First-principles data

Formula & Space group & Functional & Result \\
\hline
ordered In0.5Sc0.5BN2 & I-42m, #121 & DFT-r2SCAN & elastic stiffness coefficient c33 473.4 GPa; elastic stiffness coefficient c44 24.06 GPa; Poisson's ratio (Voigt–Reuss–Hill average) 0.373; polycrystalline longitudinal sound velocity 7.717 km/s; polycrystalline transverse sound velocity 3.473 km/s; θD^el 545.7 K \\
GaAl4BP6 & Cm, #8 & MACE-MPA-0 (machine-learned potential) & formation energy per atom -0.43 eV atom⁻¹ \\